| crystal | space group | system | functional | remark | result |
|---|---|---|---|---|---|
| Ta3TiV6Cu2 | R3m | - | PET-OMAD-S (machine-learned potential) | - | ΔEf -0.01 eV atom⁻¹ |
| IrPTe | P213 | (001) surface, 12.0 Å film | DFT-LDA | - | ionization potential (IP) 5.16 eV |
| NbAu2 | P6/mmm | Sb substituting for Nb, 16.7% Sb | r2SCAN meta-GGA | - | unit-cell parameter a 4.705 Å; length of lattice vector c 2.772 Å; mean distance between the dopant and its 14 nearest neighbours 3.050 Å; per-atom volume change ΔV/V0 2.816 % |
| Ga₈Te₃Se₅ | - | isolated sheet | HSE06 hybrid DFT | doubtful | ionization potential (IP) 6.10 eV |
| V2MoMn | P4/mmm | Fe substituting for Mn, 1 in 8 | HSE06 hybrid DFT | - | D(E) averaged from about 0.4 eV below to about 0.4 eV above EF 0.446 states/eV per atom |
| Cd4HgS4Se | P1 | - | r2SCAN meta-GGA | - | unit-cell parameter a 4.200 Å; b 5.931 Å; length of lattice vector c 11.11 Å |
| Co₃Ni₄Al₇ | P4mm, tetragonal | - | HSE06 hybrid DFT | doubtful: it includes the strain energy of another functional's geometry | ΔEf -0.61 eV atom⁻¹ |
| NaLiTe | P-62m, hexagonal | substitutional Bi on the Te site (next to 6 Li and 3 Na), with 11.1% bismuth | AK13 | - | total magnetic moment per cell 1 Bohr magnetons; max. atomic spin moment ms 0.341 Bohr magnetons |
| ScPtPdZn | I-4m2, tetragonal | neutral Sc vacancy, cell size N_atoms = 32 | DFT (PBEsol) | - | D(E) averaged from about 0.4 eV below to about 0.4 eV above EF 0.333 states/eV per atom |
| CaPtP(110) surface | P2₁3, cubic | 8.7 Å thick layer | r2SCAN+SOC | - | surface energy per unit area 1.03 J m-2 |
| NbNiAl₂(110) surface | P4/mmm, tetragonal | 6.0 Å thick layer | DFT (PBEsol) | - | D(E) averaged from about 0.2 eV below to about 0.2 eV above EF 0.671 states/eV per atom |
| Ba₂InO₃Cl | P4/nmm, tetragonal | - | r2SCAN+D3(BJ)+SOC | - | theoretical band gap 2.65 eV |
| CaYCu₂Ge₂(11-20) surface | P-3m1, trigonal | 6.3 Å thick layer | HISS | doubtful: it includes the strain energy of another functional's geometry | surface energy per unit area 1.41 J m-2 |
| NiAuIn2 | P-3m1 | (11-20) surface, 8.3 Å film | HISS | - | theoretical band gap 0.00 eV |
| InGa₃SbAs₃ | Pmm2, orthorhombic | - | HSE06 hybrid DFT | - | theoretical band gap 0.59 eV |
| SrPdAuSn₂(100) surface | P4/nmm, tetragonal | 7.0 Å thick layer | DFT-LDA | - | theoretical band gap 0.00 eV |